DFT results

| Compound | Space group | System | Theory | Remark | CBM effective mass [m0] |
|---|---|---|---|---|---|
| LiBeAs | No. 129 | uniaxially strained by +2% along [100] | WC | - | 0.30 |
| TiSiC2 | No. 156 | - | PBEsol | doubtful | 0.91 |
| BaCaTi2O6 | No. 123 | (110) plane strained biaxially by +3% | r²SCAN | - | 0.64 |
| YAl3O6 | No. 12 | - | r²SCAN | - | 0.41 |
| Al4PSbAs2 | I-4 | +0.8% biaxial strain in the (110) plane | r²SCAN | - | 0.29 |
| titanium orthosilicate | No. 82 | - | PBE | doubtful | 3.60 |
| LiInCl2 | No. 123 | - | optB88-vdW | - | 0.40 |
| KLaTiO4 | No. 129 | (001) plane strained biaxially by +0.8% | PBEsol | - | 0.80 |
| ZrSiC2 | P63mc | - | PBEsol | - | 0.21 |
| Li2AgSb | Cmcm | - | PBE | doubtful: the gap is so narrow that the bands may be inverted | 0.19 |
| beryllium sulphide | No. 136 | - | PBEsol | - | 0.47 |
| RbYF4 | R-3m | - | PBE | - | 0.53 |
| YScInN3 | I4mm | +1% biaxial strain in the (100) plane | PBEsol | doubtful | 0.28 |
| NaCl-type lithium iodide | - | - | PBE | - | 0.29 |
| Al2NP | No. 187 | - | PBE+rVV10L | doubtful: the gap is so narrow that the bands may be inverted | 0.12 |
| MgZnGe2O6 | R3 | - | PBEsol | - | 0.28 |